DFT results

InGaZnO4 in a low-density amorphous state at 5.53 g/cm³, O atom (bonded to 2 In and 1 Zn; 3.84 Å from the defect) at an O vacancy holding two H (charge +2; as one H on metal and a hydroxyl; the missing O was bonded to 2 In, 1 Ga and 1 Zn; nearest metals Ga at 1.7 Å, Zn at 2.0 Å, In at 2.6 Å, In at 2.9 Å and Ga at 3.1 Å) | HSE06 on r2SCAN geometries (remark: such values missed their lab check; a learned potential made the glass) | ¹⁷O NMR quadrupolar coupling parameter C_Q: 3.83 MHz